DFT results

1. HfTiGe4 (Amm2, No. 38): DFT (PBEsol) formation enthalpy -0.5 eV atom⁻¹
2. FeC2N2Se2 (C2/m, No. 12): DFT (r2SCAN) (remark: not the ground state; doubtful: it includes the strain energy of another functional's geometry) formation enthalpy 0.2 eV atom⁻¹
3. SrZn2Pd3 (P6/mmm, No. 191): DFT (PBEsol) formation enthalpy -0.6 eV atom⁻¹
4. Y2Sc4In2PN (I4/mmm): r2SCAN+D3(BJ)-ATM formation enthalpy -1.1 eV atom⁻¹